Simulation summary

compound & space group & case & functional & remark & specific surface energy [J/m2] \\
\hline
orthorhombic Ba$_{2}$SrAg & Pnma & (010) slab, slab thickness = 11.1 Å & HSEsol & doubtful: it includes the strain energy of another functional's geometry & 0.38 \\
hexagonal BaCrS$_{3}$ & P6$_{3}$/mmc & (10$\bar{1}$0) slab, slab thickness = 5.7 Å & PBEsol & - & 0.33 \\
monoclinic CrPd$_{3}$Au & C2/c & (001) slab, slab thickness = 4.5 Å & PBEsol & not the ground state & 1.54 \\
ScTi2Fe3 & P4/mmm & (101) surface, 11.2 Å film & MACE-MPA-0 (machine-learned potential) & - & 2.37 \\
cubic Rb$_{2}$PdF$_{6}$ & Fm$\bar{3}$m & (111) slab, slab thickness = 14.8 Å & HSE06 & - & 0.09 \\
rhombohedral HfPd$_{4}$Al$_{3}$ & R$\bar{3}$m & (11$\bar{2}$0) slab, slab thickness = 6.6 Å & PET-OMAD-S (machine-learned potential) & - & 1.35 \\
tetragonal YZrBi & P4/nmm & (100) slab, slab thickness = 10.8 Å & PBEsol & - & 1.35 \\
PdAu2Al6 & Immm & (100) surface, 8.5 Å film & PBEsol & - & 1.40 \\